Simulation summary

ωB97M-V//ωB97X-D3(BJ) gives the gas-phase dissociation FeCl2(CO)2⁺ → FeCl2(CO)⁺ + CO (remark: not checked against measurements; a ground state's spin is unsure) a 0 K dissociation energy of 0.99 eV.

ωB97M-V//ωB97X-D3(BJ) gives the gas-phase fragmentation [MoH(CO)2]⁺ → [MoH(CO)]⁺ + CO (remark: not checked against measurements; a ground state's spin is unsure) a 0 K dissociation energy of 1.22 eV.

ωB97M-V//ωB97X-D3(BJ) gives the gas-phase dissociation SnH2Et2⁺ → SnHEt2⁺ + H (remark: not checked against measurements) a 0 K dissociation energy of 1.20 eV.

ωB97M-V//ωB97X-D3(BJ) predicts that the gas-phase dissociation IrCp(CO)(PMe3)⁻ → Ir(CO)(PMe3)⁻ + Cp (remark: not checked against measurements; the ion is at best metastable; a dipole-bound anion wouldn't show in this basis) has a 0 K dissociation energy of 2.85 eV.

ωB97M-V//ωB97X-D3(BJ) gives the gas-phase dissociation CoCl2(OMe2)⁻ (in loosely held pieces) → CoCl(OMe2)⁻ (as loosely held pieces) + Cl (remark: not checked against measurements) a 0 K dissociation energy of 5.32 eV.

ωB97M-V//ωB97X-D3(BJ) gives the gas-phase dissociation WF3Cl2⁺ → WF3Cl⁺ + Cl (remark: not checked against measurements) a 0 K dissociation energy of 3.03 eV.

ωB97M-V//ωB97X-D3(BJ) gives the gas-phase dissociation Rh(OAc)3⁺ → Rh(OAc)2 + OAc⁺ (rearranged) (remark: not checked against measurements; far from the other functionals) a 0 K dissociation energy of 1.66 eV.

ωB97M-V//ωB97X-D3(BJ) gives the gas-phase dissociation Ru(allyl)Cl(CO)⁻ → RuCl(CO) + allyl⁻ (remark: not checked against measurements; a ground state's spin is unsure) a 0 K dissociation energy of 4.39 eV.